WPb2 [P6422, No. 181] by SevenNet-0 (machine-learned potential) (remark: doubtful: it relaxed to a cell whose proportions differ from the given one's by over 8%) => E_form 1.19 eV per atom
ordered Ba0.5Ca0.5FCl [P4mm, No. 99], uniaxial [001] strain of -1.6% by HSE06@PBE => calculated lowest direct bandgap 6.554 eV
Ni6AuHg [P-6m2, No. 187], under biaxial strain of +1.5% in the (11-20) plane by GGA-PBEsol => density of states within about 0.2 eV of the Fermi energy 1.422 states/eV per atom, spin polarization near the Fermi level -66.21 %, maximum local spin moment 0.429 Bohr magnetons, energy relative to the unstrained structure 4.488 meV per atom, ⟨σ∥⟩ (tension positive) 4.078 GPa
ordered AlSe0.75S0.25 [P3m1, No. 156] by PET-MAD-S 1.6+D3(BJ) (machine-learned potential) => B0 33 GPa